SiO₂ on strained Si₀.₅Ge₀.₅(001), lattice-matched in-plane to Si, Si dangling bond (backed by two Si and one Ge, a centre of the Pb family) near the interface, 0.9 Å into the Si0.5Ge0.5 from interface 1, total charge 0, reaction: Si-H + H2O → Si-OH + H2 by RPBE (remark: one path at one site in one model; not checked against measurements) -> reverse reaction barrier 1.74 eV